Computed values

When Al2 Ga1 N6 Sc2 Y1 in #5 is calculated with LDA, the computed VBM–CBM gap is 1.1 eV.
We ran revPBE on a (110)-oriented surface of Pt1 Y1 Zn1 in #107 (12.4 Å thick layer) and found that its work function Φ is 3.4 eV.
When the (11-20) surface of CdZnO2 in R3m (6.9 Å film) is calculated with PBEsol (remark: doubtful: it includes the strain energy of another functional's geometry), the surface formation energy is 0.7 J m-2.
When the point defect P_Ge in C1 Ge1 Si2 in #26 (25% P substitution) is calculated with r2SCAN, the mean density of states in a window of roughly ±0.4 eV centred on EF is 0.162 states/eV per atom.
We ran PBE on a (100)-oriented surface of Co2 Hf1 Si2 in #139 (3.7 Å thick layer) and found that its work function Φ is 4.7 eV.
We ran LDA on a (11-20)-oriented surface of ferroelectric lithium metatantalate in #161 (10.3 Å thick layer) and found that its IP is 7.1 eV.
When a (10-10)-oriented surface of ordered Hf0.5Zr0.5C in #166 (5.7 Å thick layer) is calculated with r2SCAN, the work function Φ is 4.0 eV.
When Co2 Fe1 Ni1 in #123 is calculated with MACE-MPA-0 (machine-learned potential), the Hill shear modulus is 78.97 GPa, the polycrystalline Young's modulus (Hill) is 205.9 GPa, the C11 is 241.3 GPa, the C12 is 154.2 GPa, the C13 is 143.8 GPa and the C33 is 211.7 GPa.